Computed values

Crystal	System	Method	Remark	Result
the aqueous oxidation of the Si-Si bond of SiH2(SiH3)-SiH3 (a cluster model of silicon) by H2O2 with HCl	3 further explicit waters, etchant at 1 mol/L, its parts already together, one-step oxidation	PBE0-D3(BJ)/SMD//B3LYP-D4	this method missed its lab check; the change with temperature is unreliable	log10 of the per-bond transition state theory rate in s⁻¹ at 80 °C with 1 M preformed etchant complex -7.2
Ge–Si bond oxidation in Ge(OH)3-SiH3 (SiGe model cluster) by aqueous HO2⁻	3 further explicit waters, etchant at 1 mol/L, multistep oxidation	r2SCAN-D4/SMD//B3LYP-D4	this method missed its lab check; the change with temperature is unreliable; ωB97M-V's barriers for Ge and SiGe are far above those from measured etch rates	log10 of the per-bond transition state theory rate in s⁻¹ at 80 °C in 1 M etchant 7.0
the aqueous oxidation of the Si-H bond of Si(OH)3-H by peracetic acid	3 further explicit waters, etchant at 1 mol/L, multistep oxidation	LC-ωPBE-D3(BJ)/SMD//B3LYP-D4	this method missed its lab check; the change with temperature is unreliable	log10 of the per-bond transition state theory rate in s⁻¹ at 80 °C in 1 M etchant -6.6
Si-O bond-breaking step in wet etching of Sn silicate by aqueous H3PO4 (cluster model Si(OH)3-OSn(OH)3)	3 further explicit waters, etchant at 1 mol/L, associative path	LC-ωPBE-D3(BJ)/SMD//B3LYP-D4	this method missed its lab check; the change with temperature is unreliable; the metal has fewer neighbors than in many solids, so may react far more easily than its film; the metal may hold too few waters; forms with a further bridge, which can be much lower, were left out	log10 of the per-bond transition state theory rate in s⁻¹ at 80 °C in 1 M etchant 5.4; log10 of the per-bond transition state theory rate in s⁻¹ at 160 °C in 1 M etchant 6.7
neutral Si–O bond hydrolysis in Si(OSiH3)2F–OSiH3 (SiO2 cluster model) in water	3 further explicit waters, in pure water, associative path	DLPNO-CCSD(T)/CBS//B3LYP-D4 plus ωB97M-V/SMD solvation	this method missed its lab check; the change with temperature is unreliable	log10(k_Eyring/s⁻¹) per bond at 80 °C in pure water -1.0; log10(k_Eyring/s⁻¹) per bond at 160 °C in pure water -0.3
HF-induced splitting of Si(OSiH3)(OH)F-OSiH3 (SiO2 model cluster) at its Si–O bond with H3O⁺ as co-reactant under aqueous conditions	3 further explicit waters, etchant at 1 mol/L, its parts already together, associative path	PBE0-D3(BJ)/SMD//B3LYP-D4	this method missed its lab check; the change with temperature is unreliable	log10 of the per-bond transition state theory rate in s⁻¹ at 80 °C with 1 M preformed etchant complex 2.3
Si(NHSiH3)(NH2)2-NH2 + H2O reaction in aqueous solution (Si–N cleavage, silicon nitride cluster model)	3 further explicit waters, in pure water, associative path	PBE0-D3(BJ)/SMD//B3LYP-D4	this method missed its lab check; the change with temperature is unreliable; ωB97M-V's Si-N barriers are far below those from measured etch rates	log10(k_Eyring/s⁻¹) per bond at 80 °C in pure water 0.8; log10(k_Eyring/s⁻¹) per bond at 160 °C in pure water 1.5
F⁻-induced Si–N bond scission in Si(OH)F2-NHSiH3 (a cluster representing silicon nitride) in water	3 further explicit waters, etchant at 1 mol/L, associative path	LC-ωPBE-D3(BJ)/SMD//B3LYP-D4	this method missed its lab check; the change with temperature is unreliable; ωB97M-V's Si-N barriers are far below those from measured etch rates	log10 of the per-bond transition state theory rate in s⁻¹ at 80 °C in 1 M etchant 4.1
scission of the Si-N bond of Si(NH2)2F-NHSiH3 (a Si3N4 model cluster) by H2F3⁻ in aqueous solution	3 further explicit waters, etchant at 1 mol/L, associative path	PBE0-D3(BJ)/SMD//B3LYP-D4	this method missed its lab check; the change with temperature is unreliable; probably overstates the barrier, as another protonated group would leave first; ωB97M-V's Si-N barriers are far below those from measured etch rates	log10 of the per-bond transition state theory rate in s⁻¹ at 80 °C in 1 M etchant 5.6
breaking of the Si–O bond by aqueous HF plus H3O⁺ in a SiF3-OSi(NH2)3 cluster representing silicon oxynitride	3 further explicit waters, etchant at 1 mol/L, its parts already together, associative path	LC-ωPBE-D3(BJ)/SMD//B3LYP-D4	this method missed its lab check; the change with temperature is unreliable	log10 of the per-bond transition state theory rate in s⁻¹ at 80 °C with 1 M preformed etchant complex 6.6
wet-etch step in which aqueous F⁻ breaks the Si-C bond of the SiCN cluster model Si(NH2)3-CH2SiH3	3 further explicit waters, etchant at 1 mol/L, associative path	PBE0-D3(BJ)/SMD//B3LYP-D4	this method missed its lab check; the change with temperature is unreliable	log10 of the per-bond transition state theory rate in s⁻¹ at 80 °C in 1 M etchant -10.4
aqueous cleavage of the Ga-O bond of Ga(OH)2(H2O)-OSn(OH)3 (a cluster model of an oxide of In, Ga, Zn or Sn, such as IGZO or ITO) by H2O2 (keeping its O-O bond)	3 further explicit waters, etchant at 1 mol/L, a path on which the metal first binds the new group	r2SCAN-D4/SMD//B3LYP-D4	this method missed its lab check; the change with temperature is unreliable; the metal has fewer neighbors than in many solids, so may react far more easily than its film; the metal may hold too few waters; ωB97M-V's barriers on metals are below measured ones; forms with a further bridge, which can be much lower, were left out	log10 of the per-bond transition state theory rate in s⁻¹ at 80 °C in 1 M etchant 3.9
Sn–O bond cleavage in Sn(OH)3-OSn(OH)3 (a cluster model of SnO2) by H2PO4⁻ in aqueous solution	3 further explicit waters, etchant at 1 mol/L, a path on which the metal first binds the new group	PBE0-D3(BJ)/SMD//B3LYP-D4	this method missed its lab check; the change with temperature is unreliable; the metal has fewer neighbors than in many solids, so may react far more easily than its film; the metal may hold too few waters; ωB97M-V's barriers on metals are below measured ones; forms with a further bridge, which can be much lower, were left out	log10 of the per-bond transition state theory rate in s⁻¹ at 80 °C in 1 M etchant 7.0; log10 of the per-bond transition state theory rate in s⁻¹ at 160 °C in 1 M etchant 8.0
aqueous oxidation of the Si-Si bond of SiH(SiH3)2-SiH3 (a cluster model of silicon) by H2O2 with F⁻	3 further explicit waters, etchant at 1 mol/L, its parts already together, multistep oxidation	LC-ωPBE-D3(BJ)/SMD//B3LYP-D4	this method missed its lab check; the change with temperature is unreliable	log10 of the per-bond transition state theory rate in s⁻¹ at 80 °C with 1 M preformed etchant complex -8.6
aqueous-phase oxidation of SiF3-SnH3 (a model cluster for SiGeSn) with H2O2 at the Si-Sn bond	3 further explicit waters, etchant at 1 mol/L, multistep oxidation	PBE0-D3(BJ)/SMD//B3LYP-D4	this method missed its lab check; the change with temperature is unreliable	log10 of the per-bond transition state theory rate in s⁻¹ at 80 °C in 1 M etchant 1.1
Si–O bond cleavage in Si(OH)3-OSi(OH)3 (a cluster model of SiO2) by HF2⁻ in aqueous solution	no further explicit waters, etchant at 1 mol/L, associative path	DLPNO-CCSD(T)/CBS//B3LYP-D4 plus ωB97M-V/SMD solvation	this method missed its lab check; the change with temperature is unreliable; with so few waters the separated reactants lie too high, so the etchant seems too reactive	log10 of the per-bond transition state theory rate in s⁻¹ at 80 °C in 1 M etchant 6.8
F⁻-mediated aqueous Si–N bond hydrolysis in the Si(NHSiH3)2(OH)-NHSiH3 cluster model of SiN_x	3 further explicit waters, etchant at 1 mol/L, associative path	r2SCAN-D4/SMD//B3LYP-D4	this method missed its lab check; the change with temperature is unreliable; ωB97M-V's Si-N barriers are far below those from measured etch rates	log10 of the per-bond transition state theory rate in s⁻¹ at 80 °C in 1 M etchant -1.6
the aqueous cleavage of the Si-O bond of Si(OSiH3)2(OH)-OSiH3 (a cluster model of SiO2) by HF	3 further explicit waters, etchant at 1 mol/L, associative path	DLPNO-CCSD(T)/CBS//B3LYP-D4 plus ωB97M-V/SMD solvation	this method missed its lab check; the change with temperature is unreliable	log10 of the per-bond transition state theory rate in s⁻¹ at 80 °C in 1 M etchant 0.4
rupture of the Si–N bond of Si(NH2)2F-NHSiH3 (a model cluster for silicon nitride) by a water molecule with the aid of ethane-1,2-diamine in aqueous solution	3 further explicit waters, etchant at 1 mol/L, associative path	r2SCAN-D4/SMD//B3LYP-D4	this method missed its lab check; the change with temperature is unreliable; probably overstates the barrier, as another protonated group would leave first; ωB97M-V's Si-N barriers are far below those from measured etch rates	log10 of the per-bond transition state theory rate in s⁻¹ at 80 °C in 1 M etchant 4.8
aqueous-phase oxidation of GeH2(OH)-TeGeH3 (a model cluster for GeTe) with H2O2 at the Ge-Te bond	3 further explicit waters, etchant at 1 mol/L, multistep oxidation	r2SCAN-D4/SMD//B3LYP-D4	this method missed its lab check; the change with temperature is unreliable; B3LYP-D4 and ωB97M-V disagree, so the saddle may be misplaced	log10 of the per-bond transition state theory rate in s⁻¹ at 80 °C in 1 M etchant 3.2
cleavage of the Si–H bond in SiHF2-H by aqueous HF	3 further explicit waters, etchant at 1 mol/L, associative path	PBE0-D3(BJ)/SMD//B3LYP-D4	this method missed its lab check; the change with temperature is unreliable	log10 of the per-bond transition state theory rate in s⁻¹ at 80 °C in 1 M etchant 4.2
the aqueous cleavage of the Si-O bond of SiH2(OSiH3)-OSiH3 (a cluster model of hydrogen silsesquioxane) by acid hydrolysis with H3O⁺	3 further explicit waters, etchant at 1 mol/L, associative path	ωB97M-V/C-PCM//B3LYP-D4	this method missed its lab check; the change with temperature is unreliable; probably too high, as the hydronium must stay beside the bond	log10 of the per-bond transition state theory rate in s⁻¹ at 80 °C in 1 M etchant -0.9; log10 of the per-bond transition state theory rate in s⁻¹ at 160 °C in 1 M etchant -0.2
the aqueous cleavage of the Zr-N bond of Zr(OH)3-NHZr(OH)3 (a cluster model of the oxidised surface of a nitride of Zr) by acid hydrolysis with H3O⁺	3 further explicit waters, etchant at 1 mol/L, hydrolysis	ωB97M-V/C-PCM//B3LYP-D4	this method missed its lab check; the change with temperature is unreliable; rough, as its top isn't a saddle; the metal has fewer neighbors than in many solids, so may react far more easily than its film; the metal may hold too few waters; ωB97M-V's barriers on metals are below measured ones; forms with a further bridge, which can be much lower, were left out	log10 of the per-bond transition state theory rate in s⁻¹ at 80 °C in 1 M etchant 3.5; log10 of the per-bond transition state theory rate in s⁻¹ at 160 °C in 1 M etchant 5.3
aqueous Si(OH)2F-OSi(OH)3 + NH3 reaction (Si–O cleavage, SiO2 cluster model)	3 further explicit waters, etchant at 1 mol/L, associative path	PBE0-D3(BJ)/SMD//B3LYP-D4	this method missed its lab check; the change with temperature is unreliable	log10 of the per-bond transition state theory rate in s⁻¹ at 80 °C in 1 M etchant -1.8
the aqueous cleavage of the Ge-Ge bond of GeHF2-GeH3 (a cluster model of germanium) by HF	3 further explicit waters, etchant at 1 mol/L, associative path	r2SCAN-D4/SMD//B3LYP-D4	this method missed its lab check; the change with temperature is unreliable; the vibrations don't confirm a saddle; ωB97M-V's barriers for Ge and SiGe are far above those from measured etch rates	log10 of the per-bond transition state theory rate in s⁻¹ at 80 °C in 1 M etchant -10.8
OH⁻-induced Si–N bond scission at the Si(NH2)2-NH unit of the silicon nitride model ring Si(NH2)2NH(SiH2NH)2 in water	3 further explicit waters, etchant at 1 mol/L, associative path	PBE0-D3(BJ)/SMD//B3LYP-D4	this method missed its lab check; the change with temperature is unreliable; ωB97M-V's Si-N barriers are far below those from measured etch rates	log10 of the per-bond transition state theory rate in s⁻¹ at 80 °C in 1 M etchant 1.6
HF-induced splitting of Al(OH)F(H2O)-OAl(OH)2(H2O) (Al2O3 model cluster) at its Al–O bond with H3O⁺ as co-reactant under aqueous conditions	3 further explicit waters, etchant at 1 mol/L, its parts already together, a path on which the metal first binds the new group	LC-ωPBE-D3(BJ)/SMD//B3LYP-D4	this method missed its lab check; the change with temperature is unreliable; the metal has fewer neighbors than in many solids, so may react far more easily than its film; the metal may hold too few waters; ωB97M-V's barriers on metals are below measured ones; forms with a further bridge, which can be much lower, were left out	log10 of the per-bond transition state theory rate in s⁻¹ at 80 °C with 1 M preformed etchant complex 5.0
Si–Si bond rupture in aqueous medium with HF as the etching species (silicon represented by the cluster Si(SiH3)3–SiH3)	3 further explicit waters, etchant at 1 mol/L, associative path	PBE0-D3(BJ)/SMD//B3LYP-D4	this method missed its lab check; the change with temperature is unreliable	log10 of the per-bond transition state theory rate in s⁻¹ at 80 °C in 1 M etchant -10.4
F⁻-induced Si–O bond scission in Si(CH3)(OH)2–OSiH3 (low-k SiCOH cluster model) in aqueous solution	3 further explicit waters, etchant at 1 mol/L, associative path	DLPNO-CCSD(T)/CBS//B3LYP-D4 plus ωB97M-V/SMD solvation	this method missed its lab check; the change with temperature is unreliable	log10 of the per-bond transition state theory rate in s⁻¹ at 80 °C in 1 M etchant 1.2
Si–H bond scission by HF2⁻(aq) in the SiGe model cluster Si(GeH3)2(OH)–H	3 further explicit waters, etchant at 1 mol/L, associative path	PBE0-D3(BJ)/SMD//B3LYP-D4	this method missed its lab check; the change with temperature is unreliable	log10 of the per-bond transition state theory rate in s⁻¹ at 80 °C in 1 M etchant 1.7
aqueous cleavage of the In-O bond of [In(OH)3-OSi(OH)3]⁻ (a cluster model of a silicate of In) by H2O2 (keeping its O-O bond)	3 further explicit waters, etchant at 1 mol/L, a path on which the metal first binds the new group	ωB97M-V/C-PCM//B3LYP-D4	this method missed its lab check; the change with temperature is unreliable; the metal has fewer neighbors than in many solids, so may react far more easily than its film; the metal may hold too few waters; ωB97M-V's barriers on metals are below measured ones; forms with a further bridge, which can be much lower, were left out	log10 of the per-bond transition state theory rate in s⁻¹ at 80 °C in 1 M etchant 7.0
aqueous cleavage of the Si-O bond of Si(OH)-O at a corner of the prism Si6O9, on the edge between its two triangles, whose other corners bear H (a cluster model of SiO2) by water (helped by H3PO4)	3 further explicit waters, etchant at 1 mol/L, associative path	ωB97M-V/C-PCM//B3LYP-D4	this method missed its lab check; the change with temperature is unreliable	log10 of the per-bond transition state theory rate in s⁻¹ at 80 °C in 1 M etchant -5.1; log10 of the per-bond transition state theory rate in s⁻¹ at 160 °C in 1 M etchant -4.0